First-principles data

crystal	system	theory	remark	desorption energy of the etch product [eV]
bare bixbyite In2O3(111)	reaction In(Me2amd)3* + 3 H* (on O) → In vacancy holding 3 H + In(Me2amd)3(g) (Me2amd = N,N'-dimethylacetamidinate) at a top In atom (originally bonded to 5 O), 1.78 nm² cell	r2SCAN+rVV10	not checked against measurements; a state may be metastable	3.46
MnCl2 surface with (10-14) orientation	reaction Mn(CO)2* + 2 Cl* → Mn vacancy + MnCl2(CO)2(g) at a top Mn atom (originally bonded to 5 Cl), 1.58 nm² cell	ωB97M-V//r2SCAN+rVV10	not checked against measurements; a state may be metastable; another spin state is close in energy	2.47
a-Al2O3 with 7.2 F/nm²	reaction Al(acac)2* + F* → Al vacancy + AlF(acac)2(g) at a top Al atom (originally bonded to 2 O and 2 F), 1.11 nm² cell	ωB97M-V//r2SCAN+rVV10	not checked against measurements; crowded by its periodic images; one patch of a glass that a learned potential made; the surface is metastable, as it has a lower form	3.01
amorphous HfF4	reaction Hf(NH3)2* + 4 F* → Hf vacancy + HfF4(NH3)2(g) at a top Hf atom (originally bonded to 6 F), 1.39 nm² cell	r2SCAN+rVV10	not checked against measurements; one site of one small amorphous model	3.87